First-principles data

## amorphous SiO2 surface bearing 4.1 OH groups per nm², MoCl5 adsorbed on a full inhibitor layer of trimethoxy(phenyl)silane (bound by SiPh(OMe)3 + H* → SiC8H11O2* + CH4O; 2.1 per nm²), cell footprint 1.45 nm²
r2SCAN+rVV10 results
remark: one patch of a glass that a learned potential made; the slab has a lower form
closest Cl···H contact, Cl of the molecule to H of an inhibitor: 2.70 Å
precursor Mo height relative to the top of the undisturbed layer (highest heavy atom): -0.6 Å
net Bader charge of the adsorbed molecule: -0.03 e

## amorphous Al2O3 surface bearing 7.2 OH groups per nm², MoO2Cl2 adsorbed on a full inhibitor layer of pivalic acid (bound by tBuCOOH + OH* → C5H9O2* + H2O; 3.6 per nm²), cell footprint 1.11 nm²
r2SCAN+rVV10 results
remark: one patch of a glass that a learned potential made; the slab has a lower form
closest Cl···H contact, Cl of the molecule to H of an inhibitor: 2.95 Å
precursor Mo height relative to the top of the undisturbed layer (highest heavy atom): 2.7 Å
net Bader charge of the adsorbed molecule: -0.01 e

## pristine TiN(100), MoCl5 adsorbed on a full inhibitor layer of butanethiol (bound by BuSH → C4H9S* + ½ H2; 5.6 per nm²), cell footprint 1.78 nm²
r2SCAN+rVV10 results
remark: the adsorbed precursor is ionized, so this holds only at about one per cell; the reference layer relaxed to a lower form
closest Cl···H contact, Cl of the molecule to H of an inhibitor: 2.67 Å
precursor Mo height relative to the top of the undisturbed layer (highest heavy atom): 2.8 Å
net Bader charge of the adsorbed molecule: -0.54 e

## amorphous Ta2O5 surface bearing 4.7 OH groups per nm², MoCl5 adsorbed on a full inhibitor layer of aniline (bound by aniline + OH* → C6H6N* + H2O; 3.9 per nm²), cell footprint 1.27 nm²
r2SCAN+rVV10 results
remark: its electronic state is in doubt; one patch of a glass that a learned potential made; the adsorbed precursor is ionized, so this holds only at about one per cell; the slab has a lower form
closest Cl···H contact, Cl of the molecule to H of an inhibitor: 2.57 Å
precursor Mo height relative to the top of the undisturbed layer (highest heavy atom): -0.5 Å
net Bader charge of the adsorbed molecule: -0.61 e

## pristine W(110), MoCl5 adsorbed on a full inhibitor layer of methanesulfonic acid (bound by MeSO3H → CH3SO3* + ½ H2; 6.1 per nm²), cell footprint 1.48 nm²
r2SCAN+rVV10 results
remark: the adsorbed precursor is ionized, so this holds only at about one per cell
closest Cl···H contact, Cl of the molecule to H of an inhibitor: 2.58 Å
precursor Mo height relative to the top of the undisturbed layer (highest heavy atom): 3.1 Å
net Bader charge of the adsorbed molecule: -0.84 e

## pristine Cu(111), dichlorobis(cyclopentadienyl)hafnium adsorbed on a full inhibitor layer of acetic acid (bound by AcOH → C2H3O2* + ½ H2; 6.7 per nm²), less one molecule per cell,, cell footprint 1.48 nm²
r2SCAN+rVV10 results
remark: the inhibitors move aside, over an unknown barrier
closest Cl···H contact, Cl of the molecule to H of an inhibitor: 2.66 Å
precursor Hf height relative to the top of the undisturbed layer (highest heavy atom): 2.3 Å
net Bader charge of the adsorbed molecule: 0.02 e

## pristine Mo(110), HfCl4 adsorbed on a full inhibitor layer of aniline (bound by aniline → C6H6N* + ½ H2; 2.6 per nm²), cell footprint 1.54 nm²
r2SCAN+rVV10 results
closest Cl···H contact, Cl of the molecule to H of an inhibitor: 2.39 Å
closest Hf···C contact, Hf of the molecule to C of an inhibitor: 2.61 Å
precursor Hf height relative to the top of the undisturbed layer (highest heavy atom): 2.6 Å
net Bader charge of the adsorbed molecule: -0.13 e

## bare NiAl(110), HfCl4 adsorbed on a full inhibitor layer of aniline (bound by aniline → C6H6N* + ½ H2; 4.3 per nm²), less one molecule per cell,, 0.92 nm² cell
r2SCAN+rVV10 results
closest Cl···H contact, Cl of the molecule to H of an inhibitor: 2.29 Å
closest Hf···C contact, Hf of the molecule to C of an inhibitor: 2.81 Å
precursor Hf height relative to the top of the undisturbed layer (highest heavy atom): 0.1 Å
net Bader charge of the adsorbed molecule: -0.08 e

## amorphous RuO2 film on Ru(0001) bearing 3.8 OH/nm² (model of the native oxide on Ru), MoCl5 adsorbed on a full inhibitor layer of bis(dimethylamino)dimethylsilane (bound by SiMe2(NMe2)2 + H* → SiC4H12N* + C2H7N; 1.9 per nm²), cell footprint 1.57 nm²
r2SCAN+rVV10 results
remark: one patch of a glass that a learned potential made; the adsorbed precursor is ionized, so this holds only at about one per cell
closest Cl···H contact, Cl of the molecule to H of an inhibitor: 2.62 Å
precursor Mo height relative to the top of the undisturbed layer (highest heavy atom): 1.8 Å
net Bader charge of the adsorbed molecule: -0.48 e

## bare WC(0001), ending in W, MoCl5 adsorbed on a full inhibitor layer of aniline (bound by aniline → C6H6N* + ½ H2; 3.4 per nm²), cell footprint 0.88 nm²
r2SCAN+rVV10 results
remark: the adsorbed precursor is ionized, so this holds only at about one per cell
closest Cl···H contact, Cl of the molecule to H of an inhibitor: 2.54 Å
precursor Mo height relative to the top of the undisturbed layer (highest heavy atom): 1.5 Å
net Bader charge of the adsorbed molecule: -0.86 e

## pristine Ru(0001), trichloro(cyclopentadienyl)hafnium adsorbed on a full inhibitor layer of acetic acid (bound by AcOH → C2H3O2* + ½ H2; 7.6 per nm²), cell footprint 1.57 nm²
r2SCAN+rVV10 results
closest Cl···H contact, Cl of the molecule to H of an inhibitor: 2.98 Å
precursor Hf height relative to the top of the undisturbed layer (highest heavy atom): 4.1 Å
net Bader charge of the adsorbed molecule: 0.00 e